| crystal | system | method | remark | result |
|---|---|---|---|---|
| amorphous In-Ga-O with In:Ga = 1:2 | Ga atom (bonded to 5 O; 2.57 Å from the defect) at interstitial H (charge -1; as a hydroxyl; nearest metals Ga at 2.5 Å, Ga at 2.6 Å, In at 2.8 Å, In at 3.0 Å and In at 3.1 Å) | LAK on r²SCAN geometries | such values missed their lab check; a learned potential made the glass; metals trap two of the electrons, and in HSE06 such forms are almost never as stable as charge +1; includes a lasting rearrangement of the glass | ⁷¹Ga quadrupole coupling constant (C_Q) 26.8 MHz |
| amorphous Ga-Zn oxide (Ga:Zn = 5:1) | Ga atom (neighbours O at 1.82, 1.82 and 1.89 Å; H at 1.58 Å; nearest metal Ga at 3.12 Å; 1.58 Å from the defect) at an O vacancy holding two H (charge +2; as one H on metal and a hydroxyl; the missing O was bonded to 3 Ga; nearest metals Ga at 1.8 Å, Ga at 2.0 Å, Ga at 2.2 Å, Ga at 3.1 Å and Zn at 3.6 Å) | HSE06 on r²SCAN geometries | such values missed their lab check; a learned potential made the glass | ⁷¹Ga quadrupole coupling constant (C_Q) 14.6 MHz; quadrupole asymmetry parameter η 0.31 |
| amorphous oxide with a metal composition of In:Ga:Zn = 1:4:1 | Ga atom (bonded to 5 O; 3.43 Å from the defect) at an O vacancy (charge 0; the missing O was bonded to 1 In and 3 Ga; nearest metals Ga at 1.5 Å, Ga at 2.0 Å, Ga at 2.4 Å, In at 2.5 Å and Ga at 3.2 Å) | HSE06 on r²SCAN geometries | such values missed their lab check; a learned potential made the glass; the sign means little, as η is near 1 | ⁷¹Ga quadrupole coupling constant (C_Q) -12.3 MHz |
| amorphous Ga-Zn oxide (Ga:Zn = 2:1) | Ga atom (bonded to 4 O; 2.69 Å from the defect) at interstitial H (charge +1; as a hydroxyl; nearest metals Ga at 2.3 Å, Ga at 2.6 Å, Ga at 2.7 Å, Ga at 3.1 Å and Ga at 3.3 Å) | HSE06 on r²SCAN geometries | such values missed their lab check; a learned potential made the glass; includes a lasting rearrangement of the glass | ⁷¹Ga quadrupole coupling constant (C_Q) -13.1 MHz |
| amorphous Ga-Zn-O with Ga:Zn = 1:1 | Ga atom (bonded to 4 O at 1.84 to 1.87 Å) (the lower in coupling of 2 such), defect-free, quenched sample 7 | r²SCAN with semicore states | such values missed their lab check; a learned potential made the glass | ⁷¹Ga quadrupole coupling constant (C_Q) 7.8 MHz |
| amorphous In-Ga-Zn oxide (In:Ga:Zn = 2:3:1) | Ga atom (bonded to 4 O; 3.85 Å from the defect) at an O vacancy holding two H (charge 0; as two H on metals; the missing O was bonded to 1 In, 2 Ga and 1 Zn; nearest metals Ga at 2.0 Å, Ga at 2.2 Å, In at 2.3 Å, Zn at 2.8 Å and Ga at 3.4 Å) | LAK on r²SCAN geometries | such values missed their lab check; a learned potential made the glass | ⁷¹Ga quadrupole coupling constant (C_Q) -15.5 MHz |
| amorphous In-Ga-O with In:Ga = 1:5 | Ga atom (bonded to 6 O at 1.86 to 2.29 Å), defect-free, quenched sample 8 | LAK on r²SCAN geometries | such values missed their lab check; a learned potential made the glass | ⁷¹Ga quadrupole coupling constant (C_Q) -14.5 MHz |
| amorphous oxide with a metal composition of In:Ga:Zn = 2:1:3 | Ga atom (bonded to 4 O at 1.81 to 1.88 Å), defect-free, quenched sample 7 | LAK on r²SCAN geometries | such values missed their lab check; a learned potential made the glass | ⁷¹Ga quadrupole coupling constant (C_Q) -15.5 MHz |